[RPBE on rescaled PBEsol geometries] AlNi (space group Pm-3m, No. 221), surface step running in the [010] direction on the (100) facet with aluminum termination, unreconstructed, one layer high, from the vicinal (301) surface with terraces 8.6 Å wide, lowest-energy edge termination in PBEsol at midway chemical potentials, whose least coordinated atom is Al with 8 neighbours, with 0.5 fewer Al atoms per period than the crystal and its terraces would have (remark: the same calculation in r2SCAN+rVV10 missed its lab check; not converged with the slab's thickness or the k-mesh; the unreconstructed terrace may be unstable against steps): step formation energy per period at chemical potentials midway between the elemental limits = -67 meV, E_step per unit length (μ midway between the pure-element limits) = -23.1 meV/Å, E_step per period (Ni-rich, μ_Ni = μ of pure Ni) = -389 meV, E_step per period (Al-rich, μ_Al = μ of pure Al) = 255 meV
[r²SCAN+rVV10 on rescaled PBEsol geometries] AlRu (space group Pm-3m, No. 221), [1-11] step on the (110) surface, unreconstructed, one layer high, from the vicinal (5 4 -1) surface with terraces 10.9 Å wide (remark: this method missed its lab check; run without spin, though a magnetic state lies lower): energy to form one repeat length of step edge = 863 meV, step energy per unit length = 167.2 meV/Å